First-principles data

ωB97M(2) with measured sublimation enthalpies predicts that the reaction W(CH$_3$)$_6$(g) + 3/4 (CH$_3$)$_3$CNH$_2$(g) → W(cr) + 3 CH$_3$CH$_2$CH$_3$(g) + 3/4 NH$_3$(g) (remark: the same calculation in ωB97M-V missed its lab check) has a change in enthalpy on reaction, ΔH, at 298 K of -5.16 eV.

CCSD(T) with measured sublimation enthalpies gives the reaction NiCp2(g) + H2(g) → Ni(s) + 2 CpH(g) a change in enthalpy on reaction, ΔH, at 298 K of -0.12 eV.

CCSD(T) with measured sublimation enthalpies gives the reaction 1/3 [CuCl]3(g) → Cu(s) + 1/2 Cl2(g) a change in enthalpy on reaction, ΔH, at 298 K of 1.08 eV.

ωB97M(2) with measured sublimation enthalpies gives the reaction Ir(hfac)(CO)2(g) + 15/4 O2(g) → Ir(s) + 5/2 CF2O(g) + 9/2 CO2(g) + HF(g) (hfac: hexafluoroacetylacetonate) (remark: the same calculation in ωB97M-V missed its lab check) a change in enthalpy on reaction, ΔH, at 298 K of -16.52 eV.

ωB97M-V with measured sublimation enthalpies and rev-vdW-DF2's formation energy of the solid predicts that the reaction 2 NiCp(NO)(g) + 5/2 [AlH(CH3)2]2(g) → Ni2Al3(s) + 2 AlCp(g) + 2 CO(g) + 3/2 H2(g) + N2(g) + 8 CH4(g) (remark: this method missed its lab check) has a change in enthalpy on reaction, ΔH, at 298 K of -9.47 eV.

CCSD(T) with measured sublimation enthalpies gives the reaction MoCp2Cl2(g) + 4 Zn(C2H5)2(g) → Mo(s) + 2 Zn(C2H5)Cl(g) + 2 Zn(g) + 2 CpH(g) + 6 C2H4(g) + 2 H2(g) a change in enthalpy on reaction, ΔH, at 298 K of 4.62 eV.

CCSD(T) with measured sublimation enthalpies predicts that the overall reaction RuO$_4$(g) + (4/3) SiH$_4$(g) → Ru(s) + (4/3) SiO(g) + (8/3) H$_2$O(g) has a change in enthalpy on reaction, ΔH, at 298 K of -6.31 eV.

ωB97M-V with measured sublimation enthalpies and rev-vdW-DF2's formation energy of the solid predicts that the reaction NiCp(NO)(g) + 2 Al(CH3)3(g) + H2(g) → NiAl(s) + AlCp(g) + CO(g) + 1/2 N2(g) + 5 CH4(g) (remark: this method missed its lab check) has a change in enthalpy on reaction, ΔH, at 298 K of -5.83 eV.

ωB97M(2) with measured sublimation enthalpies and rev-vdW-DF2's formation energy of the solid predicts that the reaction MoCl$_4$(g) + 10 SiH$_2$Cl$_2$(g) → MoSi$_2$(s) + 8 SiHCl$_3$(g) + 6 H$_2$(g) (remark: the same calculation in ωB97M-V missed its lab check) has a change in enthalpy on reaction, ΔH, at 298 K of -5.60 eV.